Simulation summary

GdIr$_{3}$O$_{6}$ in C2/m, (0 0 1) face
functional: DFT (r2SCAN)
IP: 1.90 eV

LuCuO2 in P63/mmc, (10-10) surface
functional: DFT (r2SCAN)
IP: 4.71 eV

Cd$_{3}$SiAs$_{6}$ in Pnn2, (0 1 0) face
functional: r²SCAN+rVV10
IP: 4.65 eV

Ca$_{2}$TiO$_{4}$ in Fd$\bar{3}$m, (1 0 0) face
functional: DFT (r2SCAN)
IP: 5.71 eV

NaBaBr$_{3}$ in Cmcm, (1 3 0) face
functional: DFT (r2SCAN)
IP: 6.28 eV

Cs$_{2}$Bi$_{2}$V$_{2}$MoO$_{12}$ in Cc, (0 1 0) face
functional: DFT (r2SCAN)
IP: 5.93 eV

TiPoO$_{4}$ in C2/c, (0 1 1) face
functional: DFT (r2SCAN)
IP: 6.15 eV

In$_{3}$S$_{4}$ in Cmmm, (1 1 0) face
functional: DFT (r2SCAN)
IP: 5.68 eV

TiAlNd2O5N in P21/m, No. 11, (12-1) surface plane
functional: r²SCAN+rVV10
remark: 4f levels left out
IP: 5.71 eV

Lu3CuO6 in P-1, (1-10) surface
functional: r²SCAN+U
IP: 6.26 eV

K$_{5}$InSe$_{4}$ in Pbca, (1 1 1) face
functional: r²SCAN+rVV10
IP: 3.03 eV

Hf$_{7}$ZrO$_{16}$ in P$\bar{1}$, (1 1 $\bar{3}$) face
functional: DFT (r2SCAN)
IP: 6.84 eV